Simulation summary

crystal & space group & system & method & remark & work function [eV] & measured \\
\hline
Co5Pd3 & R3m & (11-20) face, 3.9 Å thick layer & DFT (PBEsol) & - & 4.7 & - \\
TiNb2Cu & P4mm & (1 1 0) face, 4.6 Å thick layer & hybrid DFT (HSE06) & - & 4.3 & - \\
OsTe2 (osmium ditelluride) & - & slab cut parallel to the (010) plane, about 13 Å thick, with sulfur in place of the outermost tellurium & DFT (PBEsol) & - & 4.8 & - \\
HfTiGe4 & Amm2 & (0 1 0) face, 7.4 Å thick layer & vdW-DF2 & - & 4.8 & - \\
Zn2In2S5 & - & neutral Zn vacancy (site 1 of 2) in a sheet, periodic cell with 36 atoms & AM05 & doubtful & 6.2 & - \\
MoVSe2Te2 & Pm & two-dimensional structure, layer count 2 & DFT (r2SCAN) & doubtful & 5.2 & - \\
YSc5S6 & C2/m & (0 1 0) face, 11.0 Å thick layer & r2SCAN+SOC & - & 2.9 & - \\
TiIr3 & P63/mmc & (0001) face, 8.8 Å thick layer & HISS & - & 4.7 & - \\
YbZnSn & P63mc & (10-10) face, 11.9 Å thick layer & DFT (PBEsol) & - & 4.5 & - \\
AgSn4Sb5 & I4/mmm & (1 1 0) face, 12.0 Å thick layer & DFT (r2SCAN) & - & 4.6 & - \\
TiRuRhAl & F-43m & (1 1 0) face, 8.5 Å thick layer & DFT (PBEsol) & - & 4.6 & - \\
Y3CuZn2 & P4/mmm & (1 0 1) face, 6.6 Å thick layer & DFT (r2SCAN) & - & 3.7 & - \\
NiPt & - & slab cut parallel to the (001) plane, about 8 Å thick, with ruthenium in place of the outermost nickel & DFT (PBEsol) & - & 5.5 & - \\
Sc6SiSe5 & C2/m & (0 1 0) face, 17.2 Å thick layer & DFT (r2SCAN) & - & 2.9 & - \\
Ta3WMo2 & P4/mmm & (1 1 0) face, 9.0 Å thick layer & HISS & - & 4.9 & - \\
ZrNi3Ge2 & P63/mmc & (10-10) surface, 6.8 Å film & DFT (r2SCAN) & - & 4.6 & - \\
AgF3 (silver trifluoride) & Pnma & (0 0 1) face, 8.4 Å thick layer & WC & doubtful & 8.5 & - \\
LaPdAuGe2 & P4/nmm & (100) surface, 8.8 Å film & hybrid DFT (HSE06) & - & 4.1 & - \\
TiMoVO6 & P42nm & (1 0 0) face, 7.0 Å thick layer & DFT (PBEsol) & doubtful & 5.5 & - \\
Sc4AgZn & P4/mmm & (101) surface, 9.4 Å film & DFT (PBEsol) & - & 3.1 & - \\
beta-tungsten diphosphide & - & (1 0 0) face, 4.7 Å thick layer & HISS & - & 4.6 & - \\
Ti5O2 & - & slab cut parallel to the (001) plane, about 8 Å thick, with hafnium in place of the outermost titanium & BEEF-vdW & - & 3.2 & - \\
Fe2Co3 & - & slab cut parallel to the (0001) plane, roughly 10 Å in thickness, a {111} face of the cubic parent, outermost iron substituted with nickel & DFT (PBEsol) & - & 5.1 & - \\
MgHf2C & R3m & (11-20) face, 9.8 Å thick layer & hybrid DFT (HSE06) & - & 3.3 & - \\
YB & Cmcm & (1 0 0) face, 3.5 Å thick layer & DFT-LDA & - & 2.8 & - \\
Rh3In & I4/mmm & (1 0 0) face, 3.9 Å thick layer & DFT (PBEsol) & - & 4.7 & - \\
TaNb6 & I4/mmm & (1 0 0) face, 8.2 Å thick layer & hybrid DFT (HSE06) & - & 3.5 & - \\
MAX-phase V2GaC & - & (10-10) face, 12.6 Å thick layer & DFT (r2SCAN) & - & 4.0 & - \\
Ca3Cu4Si2 & C2/m & (010) surface, 6.0 Å film & DFT (r2SCAN) & - & 3.6 & - \\
Sr4Ca3Au2 & C2/m & (010) surface, 8.3 Å film & DFT (r2SCAN) & - & 2.6 & - \\
YTaN2 & P63/mmc & (11-20) face, 6.3 Å thick layer & DFT (PBEsol) & - & 3.2 & - \\
TaB2 (tantalum diboride) & I41/amd & (1 1 0) face, 11.2 Å thick layer & HISS & - & 4.2 & TaB2 (P6/mmm): work function 4.09 eV (298 K) \\